DFT results

titanium niobium carbide (Ti2NbC2) in C2/c
functional: r²SCAN
net magnetic moment μ: 0.00 Bohr magnetons per atom

Nb7N8 in Fm-3m
functional: r²SCAN
net magnetic moment μ: 0.00 Bohr magnetons per atom

CsHf3Sb5 in P6/mmm
functional: r²SCAN
net magnetic moment μ: 0.00 Bohr magnetons per atom

Co-Pt compound Co5Pt in Cmmm
functional: r²SCAN
net magnetic moment μ: 1.65 Bohr magnetons per atom

GePS in Pnma
functional: r²SCAN
net magnetic moment μ: 0.00 Bohr magnetons per atom

Li3Se4 in C2
functional: r2SCAN+rVV10
net magnetic moment μ: 0.00 Bohr magnetons per atom

Au2SbAsTe2 in P1
functional: r2SCAN+rVV10
net magnetic moment μ: 0.00 Bohr magnetons per atom

CdGeTeSe in P3m1
functional: r2SCAN+rVV10
net magnetic moment μ: 0.00 Bohr magnetons per atom

bismuth gallium oxide (BiGaO3) in Pm
functional: r²SCAN
net magnetic moment μ: 0.00 Bohr magnetons per atom

CdIn2S4 (cadmium indium sulfide) in P-42m
functional: r²SCAN
net magnetic moment μ: 0.00 Bohr magnetons per atom

Ba6SrBi3F8 in P4/mmm
functional: PBEsol
net magnetic moment μ: 0.00 Bohr magnetons per atom

strontium ruthenium oxide (Sr2Ru3O8) in C2/m
functional: r²SCAN
net magnetic moment μ: 0.00 Bohr magnetons per atom